We ran OFR2 on Ag in Im-3m (+3.6% uniaxial strain along [001], other dimensions held) and found that its near-Fermi-level density of states (DOS, window half-width ≈ 0.2 eV) is 0.282 states/eV per atom, its Fermi-surface average of vF is 13.81 10⁵ m/s, its energy difference ΔE with respect to the unstrained lattice is 3.467 meV/atom and its uniaxial stress σ (positive in tension) is 2.704 GPa.
We ran hybrid DFT (HSE06) on BiMoN3 in Ama2 (+1% uniaxial strain along [100]) and found that its maximum distance from N to its first-shell neighbors is 2.080 Å and its avg. transverse strain εT is -0.435 %.
When Al4SiC4 in P63mc (-3% biaxial strain in the (0001) plane, other dimensions held) is calculated with r2SCAN-L, the hole effective mass mh* harmonically averaged over directions is 1.087 m_e, the energy difference ΔE with respect to the unstrained lattice is 34.29 meV/atom and the average in-plane stress (tensile positive) is -17.28 GPa.
When InSnSb in No. 160 is calculated with PET-OMAD-S (machine-learned potential), the K0 is 34 GPa.
We ran MS-PBEl on Cd8Se3Te5 in No. 156 (remark: doubtful: it includes the strain energy of another functional's geometry) and found that its formation energy is -0.5 eV atom⁻¹.
We ran SCAN+rVV10 on C4H10N4O2 in No. 2 and found that its theoretical energy gap is 5.2 eV.
We ran DFT (r2SCAN) on CsZnP in P-6m2 (-0.8% uniaxial strain along [1-100]) (remark: doubtful) and found that its hole effective mass mh* harmonically averaged over directions is 0.281 m_e.
We ran hybrid DFT (HSE06) on MgHgZn3Se5 in Imm2 and found that its theoretical energy gap is 1.8 eV.
We ran DFT (r2SCAN) on KV2Br6 in P-31m (spins alternating (11-20) planes) and found that its density is 3.631 g/cm^3 and its average nearest-neighbor distance is 2.663 Å.
When ScCo2Sn in Pm-3m is calculated with SOGGA (remark: doubtful: it includes the strain energy of another functional's geometry), the relative energy E_rel (reference: Fm-3m ordering) is 153.4 meV/atom.
We ran DFT (r2SCAN) on Sc2AlGaN4 in Pm and found that its hole effective mass mh* harmonically averaged over directions is 1.648 m_e.
We ran HISS on ReSnTeS2Se in Cm (+1.5% biaxial strain in the (010) plane) and found that its theoretical energy gap is 0.0 eV.